tetragonal Ba2Ga3Al4Ge in P-4m2, No. 115, under biaxial strain of +4.5% in the (001) plane, other dimensions fixed; r²SCAN+SOC; DOS near E_F (about ±0.2 eV) 0.263 states/eV per atom; strain energy 34.18 meV/atom; mean in-plane stress σ_∥ (positive = tensile) 4.731 GPa
tetragonal K5CuO2Te in P4/mmm, No. 123; SevenNet-0 (machine-learned potential); ΔE_f -1.1 eV per atom
Ta2Fe3Ni in R-3m, spins 120° order; PBEsol; nearest-neighbor distance averaged over all atoms 2.489 Å
orthorhombic BiN2F5 in Immm, No. 71; PET-MAD-S 1.6+D3(BJ) (machine-learned potential); cell volume per atom 18 A^3/atom
alpha-TeVO4, under biaxial strain of +1.5% in the (100) plane, other dimensions fixed; HSEsol; maximum local spin moment 1.031 μB
triclinic Rb4In4As3P in P1, No. 1, constrained to the K4In4As3P lattice; RS-DDH; computed E_g 1.1 eV
monoclinic Pb2Zr3O8 in C2/m, No. 12, under biaxial strain of +1.5% in the (010) plane, other dimensions fixed; PET-MAD-S 1.6 (machine-learned potential); strain energy 3.095 meV/atom; mean in-plane stress σ_∥ (positive = tensile) 1.984 GPa
cubic Fr2AgCl6 in Fm-3m, No. 225; r2SCAN; lattice parameter a 10.40 Å; theoretical density 4.529 g cm⁻³; nearest-neighbor distance averaged over all atoms 2.711 Å; shortest center-to-vertex distance in the Cl coordination polyhedron 2.434 Å; longest center-to-vertex distance in the Cl coordination polyhedron 2.434 Å
tetragonal UPt2In in I4/mmm, No. 139, (001)-plane biaxial strain: +3%; OFR2; DOS near E_F (about ±0.4 eV) 1.262 states/eV per atom; maximum local spin moment 1.901 μB
MgPd6Ga in P4/mmm; HSE06 (remark: doubtful: the k-mesh, or the interpolation on it, may be too coarse); DOS near E_F (about ±0.2 eV) 0.623 states/eV per atom; Hill shear modulus 37.88 GPa; VRH-averaged elastic modulus E 104.7 GPa; elastic tensor component C11 171.7 GPa; elastic tensor component C12 129.9 GPa; elastic tensor component C13 140.8 GPa
Fe5Ga in P4/mmm; PBEsol; cell volume per atom 11 A^3/atom
tetragonal Sc5Sb4Te in I4/m, No. 87; HSE06; DOS near E_F (about ±0.2 eV) 0.212 states/eV per atom
hexagonal Y3PdNiCuSi3 in P-6, No. 174; HSE06; cell volume per atom 18 A^3/atom
orthorhombic Ag2CdSnSe4 in Aem2, No. 39; r2SCAN; cell volume per atom 28 A^3/atom
MgCdRh8Zn4Si2 in I4/mmm, +3% shear strain between [001] and [100]; r2SCAN; DOS near E_F (about ±0.4 eV) 0.314 states/eV per atom; strain energy 3.976 meV/atom; shear component of the stress tensor 3.105 GPa
hexagonal Sn2ZnN in P63/mmc, No. 194, constrained to the Ti2ZnN lattice; PBEsol; computed E_g 0.0 eV